DFT results

Compound, Symmetry, System, Method, Remark, Result
one Sn atom on free-standing monolayer h-BN with a single B vacancy whose 3 rim atoms are replaced by O, -, at the transition state for passing through, r2SCAN+rVV10, -, distance from the sheet's mid-plane 0.79 Å; Bader charge of Sn 0.88 e; Hirshfeld moment of Sn 0.00 μB; net spin moment 0 μB; shortest Sn-N distance 2.03 Å; shortest Sn-B distance 2.11 Å
monoclinic (P21/c) HfO2 with Ge on 25% of the cation sites, -, "stress-free, one quasi-random Hf24Ge8O64 cell", DFT-PBEsol, not checked against measurements; the monoclinic phase is strongly distorted, mean optical permittivity 4.93
a-InGaZnO4 (cooling rate 270 K/ps), -, "O atom (bonded to 1 In, 1 Ga and 2 Zn; 3.92 Å from the defect) at an O vacancy holding one H (charge +1; as H on metal; the missing O was bonded to 2 In, 1 Ga and 1 Zn; nearest metals In at 2.0 Å, Zn at 2.2 Å, In at 2.8 Å, Ga at 3.3 Å and Ga at 3.5 Å)", LAK on r2SCAN geometries, such values missed their lab check; a learned potential made the glass; includes a lasting rearrangement of the glass, quadrupole coupling C_Q of ¹⁷O 3.63 MHz
tantalum, #229, Mg replacing Ta at the peak of the γ-surface path for a 1/2[1-11] displacement on (110), PBEsol on r2SCAN geometries, not checked against measurements, "segregation energy (on the site nearest the fault plane, negative if bound) -0.106 eV"
gaseous GeHMe2Cl, -, name: chlorodimethylgermane, ωB97X-D3(BJ), -, Hirshfeld charge on the Ge atom 0.39 e; Hirshfeld charge on the lone H on the central Ge -0.06 e; Hirshfeld charge on each methyl ligand -0.06 e; Hirshfeld charge on the Cl atom -0.20 e
amorphous phase of In-Ga-Zn-O with 2:1:2 cation stoichiometry, -, "O atom (bonded to 1 In, 1 Ga and 1 Zn; 3.26 Å from the defect) at an O vacancy (charge 0; the missing O was bonded to 1 In, 1 Ga and 2 Zn; nearest metals Zn at 1.5 Å, Ga at 1.7 Å, In at 1.9 Å, Zn at 2.6 Å and Zn at 3.6 Å)", DFT (r2SCAN), not checked against measurements; a learned potential made the glass; with the core hole its sign may differ, initial-state O 1s binding-energy shift (relative to its element's mean in the defect-free film) -0.04 eV; initial-state O 1s binding-energy shift (relative to the same atom without the defect) -0.06 eV
amorphous Ga-Zn-O with Ga:Zn = 5:1, -, "O atom (bonded to 3 Ga; 2.66 Å from the defect) at an O vacancy holding two H (charge 0; as two H on metals; the missing O was bonded to 2 Ga and 2 Zn; nearest metals Zn at 1.8 Å, Ga at 2.0 Å, Ga at 2.1 Å, Zn at 2.3 Å and Ga at 3.3 Å)", HSE06 on r2SCAN geometries, such values missed their lab check; a learned potential made the glass, quadrupole coupling C_Q of ¹⁷O 5.62 MHz
a single Pt adatom at an A step (with a square microfacet) of Pt(111), -, -, r2SCAN+rVV10, this method missed its lab check on metal adatoms; the slab's magnetism may be an artefact, "adsorption energy at the step's foot, from the free atom (negative if bound) -5.754 eV"